Compound & Symmetry & Method & Volume [Å³/atom] \\
\hline
rhombohedral InGa$_3$AlP$_5$ & #160 & r²SCAN & 21 \\